{"compound": "Ge(100) (2×1) surface with two H per dimer, one on each dimer atom", "system": "reaction Ge-H* + SiH(NMe2)3 → Ge-NMe2* + SiH2(NMe2)2 (ligand's swap with surface hydrogen), slab model with a 1.28 nm² lateral cell", "method": "HSE06-D3(BJ)//r2SCAN+rVV10", "remark": "not checked against measurements; a lower path may exist", "ΔE‡ (from the adsorbed state) [eV]": 1.41, "transition-state energy relative to the separated reactants [eV]": 0.69, "reverse activation energy from the adsorbed products [eV]": 0.76, "max(Ej − Ei) over all states i and later states j of the reaction path, including the desorbed state [eV]": 1.41}
{"compound": "H-saturated Si(100)-2×1 (two H per dimer, one on each Si)", "system": "reaction Si-H* + SiH3(NMe2) → Si-SiH3* + HNMe2 (ligand exchange on a hydrogen-ended surface), simulation box cross-sectional area: 1.18 nm2", "method": "HSE06-D3(BJ)//r2SCAN+rVV10 with a ωB97M-V cluster correction", "remark": "not checked against measurements", "intrinsic activation energy (adsorbed state to transition state) [eV]": 1.03, "transition-state energy relative to the separated reactants [eV]": 0.57, "reverse activation energy relative to the adsorbed products [eV]": 0.75, "overall barrier Eb (biggest climb from any state to a downstream state, up to and including desorption) [eV]": 1.03}
{"compound": "α-cristobalite SiO2(101) surface with 4.9 single silanol groups/nm²", "system": "reaction O-SiH2(NEt2)* + N2H4 → O-SiH2(NHNH2)* + HNEt2 (co-reactant's ligand exchange; following O-H* + SiH2(NEt2)2 → O-SiH2(NEt2)* + HNEt2; the grafted Si is bonded to one O of the surface), simulation box cross-sectional area: 1.63 nm2", "method": "rev-vdW-DF2//r2SCAN+rVV10", "remark": "r2SCAN+rVV10 missed its lab check on barriers; a higher saddle may lie on the way", "intrinsic activation energy (adsorbed state to transition state) [eV]": 0.75, "transition-state energy relative to the separated reactants [eV]": -0.11, "overall barrier Eb (biggest climb from any state to a downstream state, up to and including desorption) [eV]": 0.98}
{"compound": "β-Si3N4(0001) functionalized with 6.0 NH2 and 6.0 NH per square nanometer", "system": "reaction N-TaCl4* + N2H4 → N-TaCl3(NHNH2)* + HCl (co-reactant's ligand exchange; following N-H* + TaCl5 → N-TaCl4* + HCl; the grafted Ta is bonded to one N of the surface; one surface proton has also moved), simulation box cross-sectional area: 1.50 nm2", "method": "HSE06-D3(BJ)//r2SCAN+rVV10", "remark": "r2SCAN+rVV10 missed its lab check on barriers; a higher saddle may lie on the way; other bonds change too", "intrinsic activation energy (adsorbed state to transition state) [eV]": 1.27, "transition-state energy relative to the separated reactants [eV]": 0.36, "backward barrier from an intermediate [eV]": 0.46}
{"compound": "Ge-terminated Si(001)-(2×1), clean apart from the reaction site, with Ge as the top atomic layer", "system": "reaction SiHCl* → SiH* + Cl* (decomposition of an adsorbed fragment; the group's Cl moves to a surface Ge atom that is three or more bonds from its site) bridging neighbouring atoms of two dimers in one row (Ge and Ge), slab model with a 2.36 nm² lateral cell", "method": "rev-vdW-DF2//r2SCAN+rVV10", "remark": "r2SCAN+rVV10 missed its lab check on barriers; the reference surface relaxed to a lower form", "Ea [eV]": 0.87}
{"compound": "pristine Rh(111) surface", "system": "reaction Cl* + SiMe3* → SiMe3Cl (ligand's removal by a reducing agent's fragment; following SiMe3Cl → SiMe3* + Cl*; the grafted Si is bonded to one Rh of the surface), slab model with a 0.99 nm² lateral cell", "method": "RPBE//r2SCAN+rVV10", "remark": "not checked against measurements; its electronic state is in doubt; r2SCAN+rVV10's magnetism here may be an artefact", "Ea [eV]": 1.49, "reverse activation energy from the adsorbed products [eV]": 1.14, "max(Ej − Ei) over all states i and later states j of the reaction path, including the desorbed state [eV]": 1.49}
{"compound": "TiN(111), with a full layer of NH in the places of the next N", "system": "reaction N-H* + AlMe3 → N-AlMe2* + CH4 (first ligand exchange), slab model with a 0.93 nm² lateral cell", "method": "RPBE//r2SCAN+rVV10", "remark": "r2SCAN+rVV10 missed its lab check on barriers", "ΔE‡ (from the adsorbed state) [eV]": 0.77, "transition-state energy relative to the separated reactants [eV]": 1.03, "reverse activation energy from the adsorbed products [eV]": 1.98, "max(Ej − Ei) over all states i and later states j of the reaction path, including the desorbed state [eV]": 1.03}
{"compound": "non-crystalline SiBCN with 8 atom % H (represented by Si28B24N54C8H10)", "system": "reaction Si-C + CH3OH → Si-OCH3 + H-C of one molecule with one Si-C bond, typical-bond average, N = 3", "method": "PBE0-D3(BJ) on r2SCAN+rVV10 geometries", "remark": "barely checked against measurements; the glass is a bond-switching model; this glass's gap and easiest reactions may be those of defects; probably about 0.2 eV too low, to judge by coupled cluster on molecules; many such bonds gave no path; at some sites the attacked bond doesn't fully break; at some sites it includes the molecule's move from another atom, where it may react more easily", "E_act with respect to the molecule's most favorable state next to the bond [eV]": 4.09}
{"compound": "vitreous Si2N2O", "system": "reaction Si-O + H2S → Si-SH + H-O of one molecule with one Si-O bond, at the bond with the lowest-energy activated complex found", "method": "rev-vdW-DF2 on r2SCAN+rVV10 geometries", "remark": "barely checked against measurements; a learned potential made the glass; probably about 0.2 eV too low, to judge by coupled cluster on molecules; the attacked bond doesn't fully break", "E_act with respect to the molecule's most favorable state next to the bond [eV]": 0.56}
{"compound": "bare α-Al2O3(0001)", "system": "reaction Ta(NtBu)(NEt2)3 → Ta(NtBu)(NEt2)2* + NEt2* (dissociative adsorption), simulation box cross-sectional area: 1.37 nm2", "method": "r2SCAN+rVV10", "remark": "this method missed its lab check on barriers", "intrinsic activation energy (adsorbed state to transition state) [eV]": 0.67, "transition-state energy relative to the separated reactants [eV]": -3.53, "Ea,rev [eV]": 0.08}
{"compound": "InAs(111)B-2×2 free of foreign adsorbates", "system": "reaction AsH3(g) → AsH2* + H* (dissociative adsorption) at two atoms of one trimer (bare As and bare As), slab model with a 1.92 nm² lateral cell", "method": "HSE06-D3(BJ)//r2SCAN+rVV10", "remark": "r2SCAN+rVV10 missed its lab check on barriers", "ΔE‡ (from the adsorbed state) [eV]": 2.01, "transition-state energy relative to the separated reactants [eV]": 1.57, "overall energy barrier (largest rise from any state to a later one) [eV]": 2.01}
{"compound": "clean Si(001) 2×1", "system": "reaction C (second layer) + Si (top layer) → C (top layer) + Si (second layer) (direct exchange between the top two layers; the two bonded atoms swap places directly, with no adatom or vacancy to help), slab model with a 2.36 nm² lateral cell", "method": "HSE06-D3(BJ)//r2SCAN+rVV10", "remark": "not checked against measurements; a bare dimer is flat rather than buckled in some state; a structure isn't fully relaxed; its electronic state is in doubt; the reference surface relaxed to a lower form", "Ea,fwd, largest local-minimum-to-saddle rise [eV]": 2.01, "reverse reaction barrier, largest minimum-to-saddle-point rise [eV]": 2.49}
{"compound": "hexagonal La2O3, clean (0001) surface", "system": "etch step *OH + *OH → *O + H2O(g) (H2O forming from OH and a neighbouring OH; once the site has reacted with 2 HF), simulation box with 1.20 nm² in-plane area", "method": "rev-vdW-DF2//r2SCAN+rVV10", "remark": "not checked against measurements; a higher saddle may lie on the way; other bonds change too; the initial surface may have a lower form; the saddle covers only a later part of the step", "Ea [eV]": 0.72, "max(E_later − E_earlier) over all pairs of states on the reaction pathway, desorption included [eV]": 1.15}
{"compound": "otherwise H-covered diamond(001)-2×1", "system": "reaction B(CH3)3(g) → B(CH3)2* + CH3* (dissociative adsorption) at the two atoms of one dimer (bare C and bare C), 1.01 nm² cell", "method": "RPBE//r2SCAN+rVV10", "remark": "r2SCAN+rVV10 missed its lab check on barriers", "ΔE‡ (from the adsorbed state) [eV]": 1.23, "transition-state energy relative to the separated reactants [eV]": 1.50, "Ea,rev [eV]": 2.15, "overall energy barrier (largest rise from any state to a later one) [eV]": 1.50}
{"compound": "pristine bixbyite Y2O3(111)", "system": "etch step CH2F2(g) → CH2F (on 1 O and 1 Y) + F (on 3 Y) (CH2F2 breaking its C-F bond), simulation box with 1.94 nm² in-plane area", "method": "r2SCAN+rVV10", "remark": "not checked against measurements", "barrier height ΔE‡ above the adsorbed pre-reaction complex [eV]": 1.58, "transition-state energy relative to the separated reactants [eV]": 0.68, "Ea,rev [eV]": 4.07}
{"compound": "bare monoclinic HfO2(-111)", "system": "ligand transfer O* + CH3COCl → O-CO(CH3)* + Cl*, which hands Cl to a top Hf atom (originally bonded to 6 O), 1.31 nm² cell", "method": "r2SCAN+rVV10", "remark": "not checked against measurements; no saddle was found; the barrier from the intact adsorbed state is unknown", "forward activation energy, relative to the initial state (IS) [eV]": 0.00}
{"compound": "clean (10-10) surface of AlN", "system": "reaction TiCl4 → TiCl3* + Cl* (dissociative adsorption), slab model with a 0.93 nm² lateral cell", "method": "HSE06-D3(BJ)//r2SCAN+rVV10", "remark": "r2SCAN+rVV10 missed its lab check on barriers; other bonds change too; the saddle covers only part of the step", "activation energy relative to the initial point of the path [eV]": 1.37, "transition-state energy relative to the separated reactants [eV]": -3.85, "Ea,rev [eV]": 0.79}
{"compound": "NiCl2(10-14) surface", "system": "ligand transfer Cl* + Sn(acac)2 → acac* + SnCl(acac), which hands acac to a top Ni atom (originally bonded to 5 Cl), periodic surface cell, 1.44 nm² in area", "method": "rev-vdW-DF2//r2SCAN+rVV10", "remark": "r2SCAN+rVV10 missed its lab check on barriers; a lower path may exist; crowded by its periodic images; no saddle was found; the barrier may be largely the molecule's release from another site", "barrier height measured from the adsorbed state [eV]": 1.14}
{"compound": "bare wz-ZnO(10-10) surface", "system": "reaction Si2Cl6 → SiCl3* + SiCl3* (dissociative adsorption; SiCl3 = trichlorosilyl), slab model with a 1.34 nm² lateral cell", "method": "ωB97M-V//r2SCAN+rVV10", "remark": "r2SCAN+rVV10 missed its lab check on barriers", "ΔE‡ (from the adsorbed state) [eV]": 0.33, "transition-state energy relative to the separated reactants [eV]": -0.98, "Ea,rev [eV]": 2.25, "overall energy barrier (largest rise from any state to a later one) [eV]": 0.33}
{"compound": "amorphous InGaZnO4", "system": "reaction Ga-O + H2O → Ga-OH + H-O of one molecule with one Ga-O bond, at one 1.87 Å bond picked as typical, with the attacked Ga bonded to 5 O, and the leaving O to 1 Ga, 2 Zn and 1 In at angles of 103°, 106° and 131° to the bond", "method": "rev-vdW-DF2 on r2SCAN+rVV10 geometries", "remark": "barely checked against measurements; a learned potential made the glass; other bonds change too; probably about 0.2 eV too low, to judge by coupled cluster on molecules; the search is unsure in glasses with a metal; includes the molecule's move from another atom, where it may react more easily; the attacked bond doesn't fully break", "E_act with respect to the molecule's most favorable state next to the bond [eV]": 1.25}
{"compound": "clean GaP(001)-2×4 reconstruction with mixed dimers", "system": "reaction H2S(g) → SH* + H* (dissociative adsorption; SH goes to the Ga atom and H to the P atom) at the two atoms of one dimer (bare Ga and bare P), simulation box cross-sectional area: 2.36 nm2", "method": "rev-vdW-DF2//r2SCAN+rVV10", "remark": "r2SCAN+rVV10 missed its lab check on barriers", "intrinsic activation energy (adsorbed state to transition state) [eV]": 0.29, "transition-state energy relative to the separated reactants [eV]": -0.21, "Ea,rev [eV]": 0.92}
{"compound": "vitreous TiSi2O6", "system": "reaction Si-O + H2O → Si-OH + H-O of one molecule with one Si-O bond, single typical site: bond length 1.61 Å, Si under attack with 4 O neighbors, departing O with 2 Si neighbors and a bond angle of 134°", "method": "r2SCAN on r2SCAN+rVV10 geometries", "remark": "barely checked against measurements; a learned potential made the glass; other bonds change too; probably about 0.2 eV too low, to judge by coupled cluster on molecules; the search is unsure in glasses with a metal; includes the molecule's move from another atom, where it may react more easily; the attacked bond doesn't fully break", "E_act with respect to the molecule's most favorable state next to the bond [eV]": 2.15}